{"compound": "loss of one H atom from adsorbed CH2N to the Ru(0001) surface, leaving HCN* and H*", "method": "harmonic transition-state theory on rev-vdW-DF2", "remark": "this method missed its lab check on barriers", "log10 of the rate constant of the forward reaction in s⁻¹ at 200 °C": 4.3, "log10 of the rate constant of the forward reaction in s⁻¹ at 300 °C": 5.9, "log10 of the rate constant of the forward reaction in s⁻¹ at 400 °C": 7.1, "log10 of the site-normalized backward rate constant in s⁻¹ at unit coverages, 300 °C": 5.4}
{"compound": "loss of one H atom from adsorbed C2H5 to the W(110) surface, leaving CH3CH* and H*", "method": "harmonic transition-state theory on optB88-vdW//rev-vdW-DF2", "remark": "the same calculation in rev-vdW-DF2 missed its lab check on barriers", "log10 of the rate constant of the forward reaction in s⁻¹ at 200 °C": 9.2, "log10 of the rate constant of the forward reaction in s⁻¹ at 300 °C": 9.9, "log10 of the rate constant of the forward reaction in s⁻¹ at 400 °C": 10.4, "log10 of the site-normalized backward rate constant in s⁻¹ at unit coverages, 300 °C": 5.1}
{"compound": "the reaction Si2H6* → SiH3SiH2* + H* on Si-terminated tetragonal MoSi2(112) precovered with 19.4 Mo per nm²", "system": "1.24 nm² cell", "method": "harmonic transition-state theory on RPBE//rev-vdW-DF2", "remark": "the surface itself rearranges; the layer rearranges into a lower form than its reference; an adsorbed state may be short-lived; it may split as it lands; only an estimate, as no saddle converged", "log10 of the rate constant of the forward reaction in s⁻¹ at 200 °C": 12.9, "log10 of the rate constant of the forward reaction in s⁻¹ at 300 °C": 13.0, "log10 of the rate constant of the forward reaction in s⁻¹ at 400 °C": 13.0}
{"compound": "reaction Mo((CH3)3CN)2(N(CH3)2)2* → Mo((CH3)3CN)(N(CH3)2)2* + (CH3)3CN* on Mo(110) precovered with 9.1 H per nm²", "system": "slab cell with a surface area of 1.75 nm²", "method": "harmonic transition-state theory on rev-vdW-DF2", "remark": "this method missed its lab check on clean surfaces' barriers; may be too fast, as any rise to the separated fragments isn't counted", "log10 of the rate constant of the forward reaction in s⁻¹ at 200 °C": 7.3, "log10 of the rate constant of the forward reaction in s⁻¹ at 300 °C": 8.4, "log10 of the rate constant of the forward reaction in s⁻¹ at 400 °C": 9.2, "log10 of the reactive sticking probability at 300 °C, assuming no blocking by the layer": 0.0}
{"compound": "the reaction AlBr2I* → AlBr2* + I* on Al-terminated γ-TiAl(110)", "method": "harmonic transition-state theory on RPBE//rev-vdW-DF2", "remark": "the saddle is mainly another motion than the bond's breaking", "log10 of the rate constant of the forward reaction in s⁻¹ at 200 °C": 11.7, "log10 of the rate constant of the forward reaction in s⁻¹ at 300 °C": 11.8, "log10 of the rate constant of the forward reaction in s⁻¹ at 400 °C": 11.8, "log10 of the site-normalized backward rate constant in s⁻¹ at unit coverages, 300 °C": 10.6, "log10 of the reaction probability per incident gas molecule at 300 °C": 0.0}
{"compound": "reaction Hacac* → acac* + H* on Al-terminated RuAl(100)", "system": "Hacac: acetylacetone (enol), acac: acetylacetonate", "method": "harmonic transition-state theory on optB88-vdW//rev-vdW-DF2", "remark": "the same calculation in rev-vdW-DF2 missed its lab check on barriers", "log10 of the rate constant of the forward reaction in s⁻¹ at 200 °C": 1.7, "log10 of the rate constant of the forward reaction in s⁻¹ at 300 °C": 3.7, "log10 of the rate constant of the forward reaction in s⁻¹ at 400 °C": 5.1, "log10 of the site-normalized backward rate constant in s⁻¹ at unit coverages, 300 °C": 0.4, "log10 of the reaction probability per incident gas molecule at 300 °C": 0.0}
{"compound": "SiFI2* -> SiFI* + I* on IrSi(011) with Si termination, in the b < a < c setting", "method": "harmonic transition-state theory on optB88-vdW//rev-vdW-DF2", "remark": "the same calculation in rev-vdW-DF2 missed its lab check on barriers; the saddle has no imaginary mode on a rigid slab", "log10 of the rate constant of the forward reaction in s⁻¹ at 200 °C": 11.4, "log10 of the rate constant of the forward reaction in s⁻¹ at 300 °C": 11.5, "log10 of the rate constant of the forward reaction in s⁻¹ at 400 °C": 11.7, "log10 of the site-normalized backward rate constant in s⁻¹ at unit coverages, 300 °C": 5.8}
{"compound": "surface reaction CHCHO_ads → HCO_ads + CH_ads over Ir(211)", "method": "harmonic transition-state theory on optB88-vdW//rev-vdW-DF2", "remark": "the same calculation in rev-vdW-DF2 missed its lab check on barriers", "log10 of the rate constant of the forward reaction in s⁻¹ at 200 °C": 2.2, "log10 of the rate constant of the forward reaction in s⁻¹ at 300 °C": 4.0, "log10 of the rate constant of the forward reaction in s⁻¹ at 400 °C": 5.4, "log10 of the site-normalized backward rate constant in s⁻¹ at unit coverages, 300 °C": -0.3}
{"compound": "ring opening of adsorbed cyclo[CCHCHCHCH] to CHCHCHCHC* on Rh(111)", "method": "harmonic transition-state theory on r2SCAN+rVV10//rev-vdW-DF2", "remark": "the same calculation in rev-vdW-DF2 missed its lab check on barriers; the slab's lower magnetic state isn't used", "log10 of the rate constant of the forward reaction in s⁻¹ at 200 °C": 4.1, "log10 of the rate constant of the forward reaction in s⁻¹ at 300 °C": 5.6, "log10 of the rate constant of the forward reaction in s⁻¹ at 400 °C": 6.7, "log10 k_b(300 °C) in s⁻¹, backward reaction": -0.1}
{"compound": "HI* + * → H* + I* on Al-terminated θ-CuAl2(001), with * a surface site", "method": "harmonic transition-state theory on rev-vdW-DF2", "remark": "this method missed its lab check on barriers", "log10 of the rate constant of the forward reaction in s⁻¹ at 200 °C": 12.5, "log10 of the rate constant of the forward reaction in s⁻¹ at 300 °C": 12.4, "log10 of the rate constant of the forward reaction in s⁻¹ at 400 °C": 12.4, "log10 of the site-normalized backward rate constant in s⁻¹ at unit coverages, 300 °C": 0.1, "log10 of the reaction probability per incident gas molecule at 300 °C": -0.1}
{"compound": "the reaction Ta(HBr)NBr* → TaNBr* + HBr* on N-terminated ε-TaN(10-11)", "method": "harmonic transition-state theory on r2SCAN+rVV10//rev-vdW-DF2", "remark": "the same calculation in rev-vdW-DF2 missed its lab check on barriers", "log10 of the rate constant of the forward reaction in s⁻¹ at 200 °C": 9.9, "log10 of the rate constant of the forward reaction in s⁻¹ at 300 °C": 10.4, "log10 of the rate constant of the forward reaction in s⁻¹ at 400 °C": 10.8, "log10 of the site-normalized backward rate constant in s⁻¹ at unit coverages, 300 °C": 7.5}
{"compound": "CH3CH2CH(a) → CH3CH2C(a) + H(a) on the Si-terminated (111) face of TiSi2, Strukturbericht C54", "method": "harmonic transition-state theory on rev-vdW-DF2", "remark": "this method missed its lab check on barriers", "log10 of the rate constant of the forward reaction in s⁻¹ at 200 °C": 8.0, "log10 of the rate constant of the forward reaction in s⁻¹ at 300 °C": 8.9, "log10 of the rate constant of the forward reaction in s⁻¹ at 400 °C": 9.5, "log10 of the site-normalized backward rate constant in s⁻¹ at unit coverages, 300 °C": 8.6}
{"compound": "the reaction SiH2N(C(CH3)(NCH(CH3)2))(CH(CH3)2)* → SiHN(C(CH3)(NCH(CH3)2))(CH(CH3)2)* + H* on Ni/Si-terminated NiSi(111)", "method": "harmonic transition-state theory on r2SCAN+rVV10//rev-vdW-DF2", "remark": "the same calculation in rev-vdW-DF2 missed its lab check on barriers; the surface itself rearranges", "log10 of the rate constant of the forward reaction in s⁻¹ at 200 °C": 12.5, "log10 of the rate constant of the forward reaction in s⁻¹ at 300 °C": 12.4, "log10 of the rate constant of the forward reaction in s⁻¹ at 400 °C": 12.4, "log10 of the site-normalized backward rate constant in s⁻¹ at unit coverages, 300 °C": 5.6}
{"compound": "the reaction CCHCHCHC* → CCHCHCC* + H* on Al/Co-terminated CoAl(110)", "method": "harmonic transition-state theory on RPBE//rev-vdW-DF2", "log10 of the rate constant of the forward reaction in s⁻¹ at 200 °C": -7.3, "log10 of the rate constant of the forward reaction in s⁻¹ at 300 °C": -3.7, "log10 of the rate constant of the forward reaction in s⁻¹ at 400 °C": -1.2, "log10 of the site-normalized backward rate constant in s⁻¹ at unit coverages, 300 °C": -0.7}
{"compound": "HI_ads + O_ads → OH_ads + I_ads on nickel-terminated δ-Ni2Si(100) (lattice constants b < a < c)", "method": "harmonic transition-state theory on r2SCAN+rVV10//rev-vdW-DF2", "remark": "the same calculation in rev-vdW-DF2 missed its lab check on barriers", "base-10 logarithm of the per-site forward rate constant in s⁻¹ at 200 °C and unit coverages": 11.7, "base-10 logarithm of the per-site forward rate constant in s⁻¹ at 300 °C and unit coverages": 11.8, "base-10 logarithm of the per-site forward rate constant in s⁻¹ at 400 °C and unit coverages": 11.8, "log10 of the site-normalized backward rate constant in s⁻¹ at unit coverages, 300 °C": -1.5}
{"compound": "reaction CN* → C* + N* on Si-terminated TiSi(210) (axes b < c < a)", "method": "harmonic transition-state theory on optB88-vdW//rev-vdW-DF2", "remark": "the same calculation in rev-vdW-DF2 missed its lab check on barriers", "log10 of the rate constant of the forward reaction in s⁻¹ at 200 °C": -2.9, "log10 of the rate constant of the forward reaction in s⁻¹ at 300 °C": -0.1, "log10 of the rate constant of the forward reaction in s⁻¹ at 400 °C": 1.9}